DFT results

rhombohedral Zr5Ga2C3 (#166) by DFT (PBEsol) => incompressibility 147 GPa